| Crystal | Space group | Functional | Remark | E$_{mix}$ (ref. Si$_4$CGe$_3$ and Si$_4$CSn$_3$, both Cm) [meV atom⁻¹] |
|---|---|---|---|---|
| Si4CSn2Ge | Cm | HISS | doubtful: the cell and its end members may not have kept one structure | 125.1 |